Simulation summary

compound & space group & case & functional & remark & result \\
\hline
rutile titanium(IV) oxide & - & F–vacancy complex (F$_{\mathrm{O}}$–V$_{\mathrm{O}}$), charge +3, atom: O with 3 Ti at 1.76 to 2.03 Å, 2.8 Å from the defect & r2SCAN ΔSCF & such values missed their lab check & core-level O 1s binding-energy shift (relative to the perfect crystal) 0.65 eV; initial-state part of the O 1s shift (relative to the perfect crystal) 0.50 eV; final-state (screening) part of the O 1s shift (relative to the perfect crystal) 0.15 eV \\
amorphous oxide of In and Zn in the atomic ratio 5:1 & - & O atom (bonded to 3 In; 2.88 Å from the defect) at interstitial H (charge +1; as a hydroxyl; nearest metals In at 2.5 Å, In at 2.6 Å, In at 2.7 Å, In at 2.8 Å and Zn at 2.9 Å) & LAK on r2SCAN geometries & such values missed their lab check; a learned potential made the glass & quadrupole coupling C_Q of ¹⁷O 4.68 MHz \\
the third transition state in the aqueous oxidation of the Ge-Si bond of GeH(SiH3)(OH)-SiH3 (a cluster model of SiGe) by H2O2 with HCl & - & 3 further explicit waters, etchant at 1 mol/L, its parts already together, multistep oxidation; at this point: Ge-O forms, O-O breaks and H transfer & ωB97M-V/SMD//B3LYP-D4 & - & Ge-Si Wiberg bond order (bond to the leaving group) 0.23; intrinsic atomic orbital charge on the central Ge 0.15 e; intrinsic atomic orbital charge on the leaving Si 0.91 e; Ge-O Wiberg bond order (forming bond) 0.09 \\
Si dangling bond with one back bond each to Ge, O and Si near the SiO$_{2}$/Si$_{0.5}$Ge$_{0.5}$(001) interface (Si$_{0.5}$Ge$_{0.5}$ strained to Si) & - & 0.7 Å into the Si0.5Ge0.5 from interface 2, total charge -1, reaction: Si-H → H in one of that atom's back bonds & HSE06 & one path at one site in one model; a carrier stays in the bands, so the reacting atoms have another charge; this method missed its lab check & forward barrier 1.92 eV; reverse barrier 0.07 eV; reaction energy (final less initial state) 1.85 eV \\
bare Ir(111) & - & N atom (bonded to 2 C and Zr, and to Ir of the surface; one of 2 alike) of intact adsorbed Zr(NEtMe)4, coverage 0.63 per nm² & RPBE ΔSCF on r2SCAN+rVV10 geometries & its lab check passed, but had no case like this & core-level N 1s binding energy (from the Fermi level, calibrated to one measured line) 397.88 eV \\
wurtzite aluminium nitride & P6$_{3}$mc & Ru on the Al site, charge -2, spin 3/2, about C3v symmetry, nucleus: Al with 4 N at 1.82 to 1.93 Å, 2.91 Å from the atom with the most spin, mean of 3 alike & r2SCAN on HSE06 geometries & the isotropic part lacks core polarization & isotropic ²⁷Al hyperfine coupling a 3.05 MHz; axial ²⁷Al hyperfine coupling b (A∥ = a + 2b) 0.63 MHz \\
amorphous In-Ga oxide (In:Ga = 1:2) & - & O atom (neighbours Ga at 1.81 Å (which has 4 O), In at 2.05 Å (5 O), In at 2.22 Å (7 O)), defect-free, quenched sample 6, 1 eV broadening, energy scale calibrated to ZnO's measured peak & r2SCAN with half a core hole & not checked against measurements; a learned potential made the glass & peak cross-section of the O K-edge absorption (1st of 4 peaks) 0.98 Mb; peak cross-section of the O K-edge absorption (2nd of 4 peaks) 0.80 Mb; peak cross-section of the O K-edge absorption (3rd of 4 peaks) 0.91 Mb; peak cross-section of the O K-edge absorption (4th of 4 peaks) 0.42 Mb \\
one Rh atom adsorbed on Si(111) with each topmost Si atom capped by a single F & - & - & r2SCAN+rVV10 & this method missed its lab check on barriers; the adatom is metastable, as it's lower once it enters or rearranges the surface; it may sink or react before it hops; it lies within the top layers, so is no ordinary adatom; the saddle lies beneath the surface; may depend on the cell and k-mesh; an idealized termination & hopping diffusion barrier in the easiest direction 0.320 eV \\
hydroxylated wurtzite ZnO(0001), with 5.6 bridging OH per nm² & - & reaction O-H* + InCp → O-In* + CpH (first ligand exchange), 1.08 nm² cell & rev-vdW-DF2//r2SCAN+rVV10 & not checked against measurements; a bond of the adsorbed molecule has already changed; the polar slab has an unscreened field & adsorption energy before reaction (negative if bound) -1.13 eV \\
step in which adsorbed Pt(CH$_{3}$)F$_{5}$ and adsorbed H react to give adsorbed PtF$_{5}$ and adsorbed CH$_{4}$ on Pt(111) & - & - & rev-vdW-DF2 & the saddle is only one stage's, and another may be higher; DFT didn't follow the whole path & Pt-C distance in the transition state (breaking bond) 2.18 Å; C-H distance in the transition state (forming bond) 1.39 Å; magnitude of the transition state's imaginary frequency (rigid slab) 1206 cm-1; net Bader charge on the adsorbate in the transition state -0.84 e; zero-point correction to the forward barrier -0.07 eV \\
am-SiO$_{2}$ with a surface OH concentration of 4.1 per nm² & - & C atom (in C12H28HfO4; bonded to H, O and 2 C; C-O 1.48 Å, C-C 1.51 Å) of reacted Hf(OiPr)4 (split into C9H21HfO3 (on O) and C3H7O (on Si)), coverage = 0.34/nm2 & PBEsol ΔSCF on r2SCAN+rVV10 geometries & not checked against measurements; one small patch, and a learned potential made the glass; the surface is metastable, as it has a lower form; other products may be lower & core-level C 1s binding-energy shift (relative to C bonded to H, O and 2 C in gaseous Hf(OiPr)4) 0.29 eV \\
near-interfacial H_i defect in an a-Al$_{2}$O$_{3}$/a-SiO$_{2}$ stack & - & 4.3 Å inside a-SiO$_{2}$ from interface 2, coordinated by 1 O (q = +1) or 1 Si (q = -1) & r2SCAN & one site in one model; its rebonding leaves an atom further out short of a bond; the H stays a proton, with its electrons on the stack's own atoms; its depth differs with its charge; the same calculation in HSE06 missed its lab check & effective correlation energy U (charge 0) -1.15 eV \\
amorphous oxide of Ga and Zn in the atomic ratio 1:2 & - & O atom (neighbours Ga at 1.78 Å (which has 3 O), Zn at 1.94 Å (4 O), Zn at 2.05 Å (4 O); 2.56 Å from the defect) at an O vacancy (charge +2; the missing O was bonded to 1 Ga and 2 Zn; nearest metals Zn at 2.1 Å, Zn at 2.1 Å, Ga at 2.5 Å, Zn at 2.9 Å and Zn at 3.3 Å) & HSE06 ΔSCF on r2SCAN geometries & not checked against measurements; a learned potential made the glass; includes a lasting rearrangement of the glass; without the cell's charged background, about 0.2 eV higher per unit of positive charge & core-level O 1s binding-energy shift (relative to its element's mean in the defect-free film) 0.72 eV \\
non-crystalline In–Ga–Zn oxide with [In]:[Ga]:[Zn] = 2:3:1 & - & Zn atom (bonded to 4 O; 3.63 Å from the defect) at interstitial H (charge -1; as H on metal; nearest metals Ga at 1.7 Å, Zn at 1.7 Å, Ga at 2.5 Å, In at 3.5 Å and In at 3.6 Å) & HSE06 on r2SCAN geometries & such values missed their lab check; a learned potential made the glass; usually not the lowest form at this charge; includes a lasting rearrangement of the glass & quadrupole coupling C_Q of ⁶⁷Zn -21.8 MHz \\
interstitial O near the interface of Al2O3 on cation-terminated In0.5Ga0.5As(001) & - & 6.0 Å into the In0.5Ga0.5As from interface 2, the lower cation-terminated (001) face of In0.5Ga0.5As against Al2O3, bonded to 1 As + 1 Ga + 1 In at charge +2, bonded to 2 Ga + 2 In at charge -2 & HISS & one site in one model; its depth differs with its charge; the same calculation in HSE06 missed its lab check & transition level above valence band of In0.5Ga0.5As (+2/0) 0.17 eV \\
zinc-blende gallium monoarsenide & F$\bar{4}$3m & Sb on the Ga site, N↑ − N↓ equivalent to 0 μB at q = +2 and 1 μB at q = +1 & DD-r2SCAN & such barriers missed their lab check, and real ones can be far lower & Marcus capture barrier (electron capture at charge +2) 0.28 eV; classical capture barrier from the configuration-coordinate curves (hole capture at charge +1) 0.43 eV; Marcus capture barrier (hole capture at charge +1) 0.38 eV \\
interstitial B in the subsurface region of the Al-terminated γ-TiAl (110) surface & - & indices of the four-atom cell, 1.5 B atoms/nm², most stable site 2.15 to 5 Å deep & rev-vdW-DF2 & - & vibrational frequency of B in the fixed host (lowest of three modes) 625 cm⁻¹; vibrational frequency of B in the fixed host (middle of three modes) 648 cm⁻¹; vibrational frequency of B in the fixed host (highest of three modes) 650 cm⁻¹ \\
rutile germanium(IV) oxide & - & Ni on the Ge site, charge -2, spin 1, about D2h symmetry, nucleus: O with 2 Ge at 1.80 Å and 1 Ni at 2.00 Å, 2.0 Å from the atom with the most spin, mean of 2 alike & r2SCAN on HSE06 geometries & - & quadrupole coupling eQVzz/h of ¹⁷O 7.27 MHz; net spin on the atom (in its Voronoi cell) 0.036 electrons \\
beta-trisilicon tetranitride & - & C–vacancy complex (C$_{\mathrm{Si}}$–V$_{\mathrm{N}}$), 3-fold Si-coordinated N site, mean distance 1.73 Å, total magnetic moment 1 μB for q = +2 and 0 μB for q = +1 & HSE06 & one charge is never the lowest (negative U) & transition level above valence band (+2/+1) 0.36 eV; transition level below conduction band (+2/+1) 5.40 eV \\
alpha-gallium mononitride & - & Pt on the Ga site, defect charge -1, spin moment 2 μ$_{B}$, concentration 1·10²⁰ cm⁻³, neglecting scattering by free electrons and holes & HSE06 (partly with r2SCAN force constants) + T-matrix and Boltzmann transport & the same calculation in r2SCAN missed its lab check on dopants that give free carriers; leaves out scattering by the defect's spin or reorientation & mean phonon-defect scattering rate from the mass change alone (1 THz) 0.16 ns⁻¹; mean phonon-defect scattering rate from the mass change alone (1.5 THz) 1.0 ns⁻¹; mean phonon-defect scattering rate from the mass change alone (2 THz) 4.7 ns⁻¹; mean phonon-defect scattering rate from the mass change alone (3 THz) 94 ns⁻¹; mean phonon-defect scattering rate from the mass change alone (4 THz) 84 ns⁻¹; mean phonon-defect scattering rate from the mass change alone (6 THz) 34 ns⁻¹ \\
cubic lanthanum sesquioxide & Ia$\bar{3}$ & B on the O site & r2SCAN with HSE06 band edges & r2SCAN misplaces the host's 4f levels; an unsure finite-size correction; the host's gap may be too narrow & transition level above valence band (+5/+4) 2.45 eV; transition level below conduction band (+5/+4) 2.47 eV \\
c-boron nitride & - & B-on-N antisite, net charge 0, S = 1 spin state, roughly Cs-symmetric & DD-PBE0 on HSE06 geometries & such values missed their lab check; the ground state is unsure; not corrected for spin contamination & zero-field splitting D (spin-spin part only) 7825 MHz; size of the zero-field splitting E (spin-spin part only) 497 MHz \\
amorphous In-Ga oxide (In:Ga = 1:5) & - & O atom (neighbours Ga at 1.81 Å (which has 4 O), Ga at 1.88 Å (5 O), In at 2.16 Å (5 O); 2.51 Å from the defect) at an O vacancy holding one H (charge -1; as H on metal; the missing O was bonded to 1 In and 2 Ga; nearest metals Ga at 1.3 Å, Ga at 2.0 Å, In at 2.2 Å, Ga at 3.5 Å and Ga at 3.6 Å) & r2SCAN & such values missed their lab check; a learned potential made the glass; metals trap two of the electrons, and in HSE06 such forms are almost never as stable as charge +1 & quadrupole coupling C_Q of ¹⁷O 5.54 MHz; field-gradient asymmetry η 0.52 \\
Ga$_{2}$O$_{3}$ in the amorphous phase & - & O atom (of those within 4 Å) whose 1s level changes most at interstitial H (charge -1) & LAK ΔSCF on r2SCAN geometries & not checked against measurements; a learned potential made the glass; without the cell's charged background, about 0.2 eV higher per unit of positive charge; some sites aren't minima in HSE06; some sites include a lasting rearrangement of the glass; most sites probably have a lower form & core-level O 1s binding-energy shift (relative to its element's mean in the defect-free film, mean over 33 sites) -0.42 eV; core-level O 1s binding-energy shift (relative to its element's mean in the defect-free film, lowest of 33 sites) -1.40 eV; core-level O 1s binding-energy shift (relative to its element's mean in the defect-free film, highest of 33 sites) 0.60 eV \\